First-principles data

WSTe (P6₃mc), nanosheet, 2-layer stack; PBE+D3(BJ); ⟨d_NN⟩: 2.525 Å; out-of-plane distance between the outermost atoms: 9.891 Å; mean interlayer distance: 6.481 Å
LaSb₂ (lanthanum diantimonide) (Cmce), (110) slab, 4.5-Å-thick slab; GGA-PBE; ⟨d_NN⟩: 3.015 Å; film thickness t from the outermost nuclear positions: 4.827 Å; shortest nearest-neighbor distance: 2.865 Å
wurtzite mercury telluride(11-20), 4.6-Å-thick slab; GGA-PBEsol; ⟨d_NN⟩: 2.723 Å; film thickness t from the outermost nuclear positions: 2.786 Å; shortest nearest-neighbor distance: 2.723 Å
Au₂Ti(001) (I4/mmm), 16.9-Å-thick slab; GGA-PBEsol; ⟨d_NN⟩: 2.779 Å; film thickness t from the outermost nuclear positions: 15.47 Å; shortest nearest-neighbor distance: 2.761 Å
BiSb₃Se₂Te₄(010) (Cm), 8.4-Å-thick slab; GGA-PBEsol; ⟨d_NN⟩: 2.738 Å; film thickness t from the outermost nuclear positions: 10.16 Å; shortest nearest-neighbor distance: 2.583 Å
AgAu₂(11-20) (P-3m1), 4.3-Å-thick slab; GGA-PBEsol; ⟨d_NN⟩: 2.794 Å; film thickness t from the outermost nuclear positions: 2.799 Å; shortest nearest-neighbor distance: 2.765 Å
awaruite (Ni₃Fe), (111) slab, 4.0-Å-thick slab; GGA-PBEsol; ⟨d_NN⟩: 2.385 Å; film thickness t from the outermost nuclear positions: 1.951 Å; shortest nearest-neighbor distance: 2.385 Å
Cu₅Ir(100) (C2/m), 18.8-Å-thick slab; GGA-PBEsol; ⟨d_NN⟩: 2.519 Å; film thickness t from the outermost nuclear positions: 16.72 Å; shortest nearest-neighbor distance: 2.494 Å
Hf3S5Te (R3), sheet, 1 layer; PBE+D3(BJ); ⟨d_NN⟩: 2.581 Å; out-of-plane distance between the outermost atoms: 3.344 Å; a-axis lattice constant: 6.347 Å
SnPb₃, (0001)-oriented film, thickness ≈ 11 Å, Cu substituted for the outermost Pb; GGA-PBEsol; ⟨d_NN⟩: 2.683 Å; out-of-plane distance between the outermost atoms: 7.901 Å; nearest-neighbor distance between a substituted site and the rest of the film: 2.598 Å
TiCrO4 (Pmn21), (100) surface, 7.3 Å film; GGA-PBEsol; ⟨d_NN⟩: 1.779 Å; film thickness t from the outermost nuclear positions: 8.123 Å; shortest nearest-neighbor distance: 1.573 Å
In₂PAs(11-20) (P3m1), 10.7-Å-thick slab; GGA-PBE; ⟨d_NN⟩: 2.581 Å; film thickness t from the outermost nuclear positions: 9.184 Å; shortest nearest-neighbor distance: 2.517 Å
Ni₂SiGe(010) (Pmc2₁), 5.6-Å-thick slab; GGA-PBEsol; ⟨d_NN⟩: 2.263 Å; film thickness t from the outermost nuclear positions: 4.159 Å; shortest nearest-neighbor distance: 2.223 Å
MoGeSi (I4mm), (100) surface, 8.2 Å film; GGA-PBE; ⟨d_NN⟩: 2.598 Å; film thickness t from the outermost nuclear positions: 6.681 Å; shortest nearest-neighbor distance: 2.531 Å
FeHfGe(10-10) (P-62m), 5.6-Å-thick slab; GGA-PBEsol; ⟨d_NN⟩: 2.508 Å; film thickness t from the outermost nuclear positions: 4.411 Å; shortest nearest-neighbor distance: 2.384 Å
AgAl (R-3m), (11-20) surface, 5.8 Å film; GGA-PBEsol; ⟨d_NN⟩: 2.635 Å; film thickness t from the outermost nuclear positions: 4.218 Å; shortest nearest-neighbor distance: 2.621 Å
ReSSe (R3m), nanosheet, 3-layer stack; PBE+D3(BJ); ⟨d_NN⟩: 2.440 Å; out-of-plane distance between the outermost atoms: 16.18 Å; mean interlayer distance: 6.386 Å
PdK₂O₂(010) (Immm), 7.9-Å-thick slab; GGA-PBEsol; ⟨d_NN⟩: 2.220 Å; film thickness t from the outermost nuclear positions: 5.238 Å; shortest nearest-neighbor distance: 2.048 Å
Nb6AsP5 (Imm2), (010) surface, 10.0 Å film; GGA-PBEsol; ⟨d_NN⟩: 2.469 Å; film thickness t from the outermost nuclear positions: 8.374 Å; shortest nearest-neighbor distance: 2.367 Å
BN (boron nitride) (P-6m2), nanosheet, 3-layer stack; rev-vdW-DF2; ⟨d_NN⟩: 1.450 Å; out-of-plane distance between the outermost atoms: 6.540 Å; mean interlayer distance: 3.270 Å
fluorite-type nickel disilicide(110), 3.8-Å-thick slab; GGA-PBE; ⟨d_NN⟩: 2.312 Å; film thickness t from the outermost nuclear positions: 2.074 Å; shortest nearest-neighbor distance: 2.312 Å
chalcopyrite AgGaS2 (I-42d), (110) surface, 6.1 Å film; GGA-PBE; ⟨d_NN⟩: 2.321 Å; film thickness t from the outermost nuclear positions: 4.860 Å; shortest nearest-neighbor distance: 2.212 Å
In3P2As (P3m1), (11-20) surface, 8.4 Å film; GGA-PBEsol; ⟨d_NN⟩: 2.540 Å; film thickness t from the outermost nuclear positions: 7.085 Å; shortest nearest-neighbor distance: 2.513 Å
L12 Pt₃Ti(111) (Pm-3m), 6.8-Å-thick slab; GGA-PBEsol; ⟨d_NN⟩: 2.692 Å; film thickness t from the outermost nuclear positions: 4.442 Å; shortest nearest-neighbor distance: 2.683 Å
epsilon-Cu3Sn (Pmmn), (100) surface, 8.5 Å film; r²SCAN; ⟨d_NN⟩: 2.601 Å; film thickness t from the outermost nuclear positions: 6.834 Å; shortest nearest-neighbor distance: 2.552 Å
RhRu₂(001) (Cmcm), 4.3-Å-thick slab; GGA-PBEsol; ⟨d_NN⟩: 2.514 Å; film thickness t from the outermost nuclear positions: 2.147 Å; shortest nearest-neighbor distance: 2.480 Å
SnBeS2 (Cm), sheet, 2 layers; PBE+D3(BJ); ⟨d_NN⟩: 2.211 Å; out-of-plane distance between the outermost atoms: 7.443 Å; mean interlayer distance: 4.604 Å
NiCoFe₂(110) (P4/mmm), 6.8-Å-thick slab; LDA; ⟨d_NN⟩: 2.388 Å; film thickness t from the outermost nuclear positions: 5.194 Å; shortest nearest-neighbor distance: 2.382 Å
Ru2FeSn (Fm-3m), (110) surface, 8.7 Å film; GGA-PBEsol; ⟨d_NN⟩: 2.570 Å; film thickness t from the outermost nuclear positions: 7.067 Å; shortest nearest-neighbor distance: 2.530 Å
Zn4S3Te (P3m1), (11-20) surface, 5.9 Å film; GGA-PBEsol; ⟨d_NN⟩: 2.309 Å; film thickness t from the outermost nuclear positions: 4.745 Å; shortest nearest-neighbor distance: 2.241 Å
Ni₂SrAs₂(101) (I4/mmm), 11.4-Å-thick slab; GGA-PBEsol; ⟨d_NN⟩: 2.452 Å; film thickness t from the outermost nuclear positions: 10.64 Å; shortest nearest-neighbor distance: 2.273 Å
MoWNb(001) (Cmcm), 9.1-Å-thick slab; GGA-PBE; ⟨d_NN⟩: 2.708 Å; film thickness t from the outermost nuclear positions: 6.813 Å; shortest nearest-neighbor distance: 2.680 Å